At the r²SCAN+rVV10 with HSE06 band edges level, the Te_Sb defect in GeSb4S7 [#11] (site 2e, (x, y, z) = (0.42, 0.25, 0.88), μ limit with the lowest defect E_form) shows a formation energy with Fermi level at valence band top (charge +1) of 0.48 eV, a formation energy with Fermi level at valence band top (charge 0) of 1.87 eV and a formation energy with Fermi level at valence band top (charge -1) of 2.91 eV.